Crystal; System; Method; Piezoelectric constant d33 [pm/V]; Piezoelectric constant d31 [pm/V]; Piezoelectric constant d15 [pm/V]; Piezoelectric constant d33,f of a clamped film (along c) [pm/V]
w-Al0.75Sc0.25N with mutually compensating cation and nitrogen vacancies (4.17% and 4.17% of the respective sublattices); stress-free, one quasi-random Al34Sc12N46 cell, single domain; DFT-HSE06; 27.2; -8.2; -1.7; 16.64